DFT results

a-InGaZnO₄ (low density, 4.75 g/cc), In atom (bonded to 6 O; 3.09 Å from the defect) at interstitial H (charge +1; as a hydroxyl; nearest metals Zn at 2.3 Å, Zn at 2.4 Å, In at 2.6 Å, Zn at 2.7 Å and Ga at 2.9 Å) / r²SCAN (remark: such values missed their lab check, which had only other elements; a learned potential made the glass) / C_Q(¹¹⁵In): 139 MHz / electric field gradient asymmetry parameter: 0.68